{"formula": "ordered BiPTe₂I₀.₅Br₁.₅", "sg": "Cm", "xc": "LDA", "remark": "doubtful: it includes the strain energy of another functional's geometry", "formation energy per atom [eV/atom]": -0.34}
{"formula": "Ga₂SiTe", "sg": "I4̄2d", "case": "uniaxial [001] strain of +1%", "xc": "TPSSh", "calculated band gap [eV]": 1.35}